First-principles data

Calculations on cadmium chromium sulfide thiospinel (ε_biax = +2.25% in the (001) plane) with GGA-PBE (remark: doubtful) yield a directional harmonic mean hole mass ⟨1/m_h*⟩⁻¹ of 1.946 m_0.